Compound & Space group & Case & Functional & Remark & Result \\
\hline
TiRuSi (titanium ruthenium silicide) & I4mm, No. 107 & - & DFT-PBEsol & - & ab-plane electron-phonon resistivity at 300 K 68.93 uOhm cm; 300 K lattice-scattering resistivity along c 59.84 uOhm cm; electron-phonon coupling strength λ 0.490; conduction-electron mean free path at 300 K 2.826 nm \\
intermetallic NbTa2Mo & Fm-3m, No. 225 & - & hybrid DFT (HSE06) & doubtful: it includes the strain energy of another functional's geometry & enthalpy of formation -0.1 eV/atom \\
BaIn2Se2Te2 & Cccm & - & PBEsol+D3 & doubtful: it includes the strain energy of another functional's geometry & enthalpy of formation -0.8 eV/atom \\
Zr4Si2CN & P-3m1, No. 164 & - & hybrid DFT (HSE06) & without LO-TO splitting & highest optical phonon frequency at Γ 581 cm-1 \\
ordered Ti0.5Zr0.5B & Amm2, No. 38 & at the lattice parameters of TiTaB2 & DFT-PBEsol & - & DOS within ~0.2 eV of E_F 0.686 states/eV per atom; mean Fermi velocity ⟨v_F⟩ 3.296 10⁵ m/s; polarization-averaged intraband plasma energy 4.881 eV; product of resistivity and electron mean free path, averaged over directions 8.779 10⁻¹⁶ Ω m² \\
FeRuSi2 (iron ruthenium silicide) & P4/mmm, No. 123 & - & hybrid DFT (HSE06) & - & calculated band gap 0.0 eV \\
Nb2Co & I4/mcm & -1.5% biaxial strain in the (110) plane & DFT (r2SCAN) & without LO-TO splitting & highest optical phonon frequency at Γ 329 cm-1 \\
SrInAlGe2 (strontium indium aluminum germanide) & P3m1, No. 156 & - & hybrid DFT (HSE06) & - & cell volume per atom 25 Å^3/atom \\
BaPdAlGa & R3m & - & DFT-PBEsol & - & minimum optical phonon frequency ω_min at the Γ point (imaginary modes negative) 67.55 cm-1 \\
Ba2YZrO6 (barium yttrium zirconium oxide) & C2/m, No. 12 & +2.4% (001) biaxial strain, out-of-plane dimension fixed & DFT (r2SCAN) & without LO-TO splitting & highest optical phonon frequency at Γ 688 cm-1 \\
mazorite (Ba3P2O8) & - & - & hybrid DFT (HSE06) & - & calculated E_g^dir 7.027 eV \\
Ag2HgGeS2Te2 & C2, No. 5 & - & DFT-PBEsol & - & cell volume per atom 26 Å^3/atom \\